Simulation summary

Compound & Case & Theory & Remark & Result \\
\hline
hydroxylated (0001) surface of α-Al$_2$O$_3$ with OH coverages of 5.1 nm⁻² (terminal) and 5.1 nm⁻² (bridging) & C atom (in C9H17N2Zr; bonded to 3 H and N; one of 4 alike) of the adsorbed product of the step O-H* + ZrCp(NMe2)3 → O-Zr(C5H5)(NMe2)2* + HNMe2, at a coverage of 0.73/nm² & r2SCAN ΔSCF on r2SCAN+rVV10 geometries & its lab check passed, but had no case like this; the product may have lower forms & E$_B$(C 1s) (adsorbate-free surface E$_{vac}$ = 0, calibrated to one experimental line) 291.67 eV \\
bare Ge(100), with buckled dimers (p(2×2)) & C atom (in C4H10AlO; bonded to 3 H and C; one of 2 alike) of the adsorbed product of the step AlMe2(OiPr) → AlMe(OiPr)* + Me*, coverage 0.78 per nm² & r2SCAN ΔSCF on r2SCAN+rVV10 geometries & its lab check passed, but had no case like this; the product may have lower forms & E$_B$(C 1s) (adsorbate-free surface E$_{vac}$ = 0, calibrated to one experimental line) 289.95 eV \\
a-SiO$_2$ (4.1 F/nm²) & C atom (bonded to 2 N, and to Si of the surface) of intact adsorbed 1,3-dimethylimidazol-2-ylidene, at a coverage of 0.69/nm² & r2SCAN ΔSCF on r2SCAN+rVV10 geometries & its lab check passed, but had no case like this; one small patch, and a learned potential made the glass; the surface is metastable, as it has a lower form & E$_B$(C 1s) (adsorbate-free surface E$_{vac}$ = 0, calibrated to one experimental line) 292.26 eV \\
O(2×2)/Ru(0001) surface with hcp-site O at 1/4 ML coverage & C atom (bonded to N and 3 C; one of 2 alike) of intact adsorbed SiH2(NHtBu)2, at a coverage of 0.57/nm² & PBEsol ΔSCF on r2SCAN+rVV10 geometries & its lab check passed, but had no case like this; at best metastable, as a reacted form is lower & E$_B$(C 1s) (E$_F$ = 0, calibrated to one experimental line) 285.79 eV \\